Crystal & Symmetry & Case & Functional & Remark & Electron affinity [eV] \\
\hline
Tl4InI5 & - & (010) film, about 10 Å thick, with Ag for the outermost In & r²SCAN & - & 2.88 \\
YPSe4 & P-1 & sheet, 1 layer & LDA & - & 4.78 \\
beta-NaFeO2-type magnesium tin nitride(100) surface & - & 11.8 Å film & r²SCAN & - & 4.34 \\
CsPdCl3 & Ibam & (010) surface, 13.6 Å film & LDA & - & 4.30 \\
thortveitite-type Sc2Ge2O7 & C2/m & (110) surface, 5.1 Å film & TM & - & 3.26 \\
monoclinic YGaI4 & C2/m & sheet, 3 layers & HSE06 & - & 3.68 \\
Sc2In2GaN5 & Immm & (010) surface, 4.6 Å film & r²SCAN & - & 3.10 \\
monoclinic As4S3Te3 & Cm & sheet, 2 layers & rev-vdW-DF2 & doubtful & 5.97 \\
monoclinic Cu2HgSiSeTe3(010) surface & Cm & 12.8 Å film & r2SCAN+SOC & doubtful: the cells may differ in a second way, such as a distortion that only some of them made, so their differences needn't come from the stated change & 4.72 \\
FrAt & Pm-3m & (110) surface, 6.6 Å film & r²SCAN & - & 1.75 \\
monoclinic ScCuSe2(001) surface & C2/m & 11.7 Å film & BEEF-vdW & - & 4.08 \\
monoclinic Pt2Se3Te & C2/m & sheet, 2 layers & mTASK & - & 4.06 \\
Pb2CdSe2Te & Immm & (010) surface, 12.1 Å film & MS-B86bl & - & 3.87 \\
YbAuSb & - & (10-10) film, about 8 Å thick, with Cu for the outermost Au & r²SCAN & 4f levels left out & 3.97 \\
orthorhombic In2STe2(100) surface & Imm2 & 8.7 Å film & HSE06 & - & 3.80 \\
cubic Ba2SrSeO6(110) surface & Fm-3m & 11.8 Å film & HSE06 & - & 2.36 \\
CaYO2Cl & C2/m & (010) surface, 3.9 Å film & LDA & - & 2.45 \\
monoclinic Ga2Si2O7(010) surface & P2_1/c & 14.1 Å film & HSE06 & - & 4.26 \\
Cs2TiClBr5 & I4mm & (100) surface, 11.2 Å film & PBEsol & - & 4.86 \\
monoclinic SrSnS2(010) surface & Cm & 5.9 Å film & PBEsol & - & 2.32 \\
trigonal Ga3N2P(11-20) surface & P3m1 & 5.1 Å film & HSE06 & - & 3.99 \\
KHSe3 & P-1 & (100) surface, 6.3 Å film & HSE06 & - & 3.13 \\
tetragonal BeCdO2(110) surface & I-42d & 8.2 Å film & TASK & - & 2.80 \\
tetragonal Cu2ZrF8(101) surface & I422 & 14.1 Å film & HISS & - & 5.27 \\